Simulation summary

## Zr3CoAl3Sn2 [P-62m, no. 189], (10-10) facet, film thickness 6.0 Å
DFT (PBEsol) results
highest spin magnetic moment among all atomic sites: 0.000 μB